Calculated properties

Calculations on an isolated Si⁰–W⁰ atom pair (energies in the center-of-mass system, classical scattering by the repulsive branch of the lowest state identified) with scalar-relativistic PBE0 (remark: not checked against measurements) yield a momentum-transfer cross section (at 100 eV) of 3.93 Å², a momentum-transfer cross section (at 300 eV) of 2.42 Å², a momentum-transfer cross section (at 1000 eV) of 1.25 Å² and a momentum-transfer cross section (at 3000 eV) of 0.636 Å².
With HISS, we obtain for an O vacancy with 2 Al in place of 2 Hf beside it near the interface of monoclinic HfO2(001) on amorphous SiO2 (distance to interface 1 = 0.7 Å, in m-HfO2) (remark: one site in one model; shallow levels aren't counted) a stable charge with the Fermi level at the VBM of monoclinic HfO2 of 2 e and a stable charge with the Fermi level at the CBM of monoclinic HfO2 of -2 e.
Calculations on c-[CCH2CH2CHCH(O)CH2CH2CH]* + O* → c-[CCCH2CH2CH(O)CHCH2CH2]* + OH* on Ir(211) with harmonic transition-state theory on rev-vdW-DF2 (remark: this method missed its lab check on barriers) yield a log10 of the forward rate constant in s⁻¹ (200 °C, per site at unit coverages) of -3.1, a log10 of the forward rate constant in s⁻¹ (300 °C, per site at unit coverages) of -0.3, a log10 of the forward rate constant in s⁻¹ (400 °C, per site at unit coverages) of 1.7 and a log10 of the backward rate constant in s⁻¹ (300 °C, per site at unit coverages) of -2.9.
With HSE06-D3//r²SCAN+rVV10, we obtain for Hf(OEt)4 adsorbed on amorphous SiO2 with 4.1 Si-CH3 per nm² (coverage 0.34 per nm², intact) (remark: not checked against measurements; one small patch, and a learned potential made the glass; counts from the monomer, though the vapour can be largely dimers) an adsorption energy (negative if bound) of -0.98 eV.
With PBEsol on r²SCAN geometries, we obtain for interstitial Sn in amorphous TaC (starting positions at the largest voids, after relaxation, mean over sites) (remark: not checked against measurements; a learned potential made the glass; the glass settled further at some sites) a solution energy (against bulk Sn) of 0.92 eV.
With r2SCAN, we obtain for an In atom (neighbours O at 2.13, 2.15, 2.16, 2.18, 2.19 and 2.50 Å; nearest metal Zn at 2.98 Å; 4.76 Å from the defect) at an O vacancy (charge +1; the missing O was bonded to 1 In and 2 Zn; nearest metals Zn at 1.7 Å, In at 1.9 Å, Zn at 2.3 Å, In at 3.3 Å and Zn at 3.3 Å) in amorphous InGaZnO4 quenched at 270 K/ps (remark: not checked against measurements; a learned potential made the glass; it may ionize in a larger cell; this method's Ga and In couplings were 30 to 70% too small in two measured radicals; the isotropic part lacks core polarization; this form is never the stable one in HSE06) an isotropic ¹¹⁵In hyperfine coupling of 139 MHz, a principal ¹¹⁵In hyperfine value (smallest in size) of 137 MHz, a principal ¹¹⁵In hyperfine value (middle in size) of 137 MHz and a principal ¹¹⁵In hyperfine value (largest in size) of 144 MHz.
With r²SCAN+rVV10, we obtain for the reaction H* + H* → H2(g) (recombinative desorption) at two neighbouring top atoms (Ga-H and Ga-H) on H-covered GaN(0001), strained by +3.0% in its plane (H on three top atoms in four, 1.11 nm² cell) (remark: this method missed its lab check on barriers) an activation barrier of 2.46 eV and a reverse barrier (from the adsorbed products) of 0.33 eV.
With ωB97X-D3(BJ), we obtain for gaseous LaCl2(NHMe) (name: dichloro(methylamido)lanthanum) a zero-point energy of 1.494 eV.